[r²SCAN] W3O7(PO4) (P212121), (100) surface, ending in 4 O (out of 6 O) over 2 O (out of 6 O) and O: surface energy per unit area = 1.43 J m-2
[r²SCAN] farringtonite Mg3(PO4)2 (P21/c), (010) surface, ending in half a plane of Mg over O: surface energy per unit area = 1.14 J m-2
[r²SCAN] MgZn2-type Re2Sc, (10-11) facet, top layer half a layer of Re, then ScRe: surface energy per unit area = 2.84 J m-2
[r²SCAN] ZnPt2Nb (P4/mmm), (100) facet, top layer half a layer of Pt, then NbZn: surface energy per unit area = 2.36 J m-2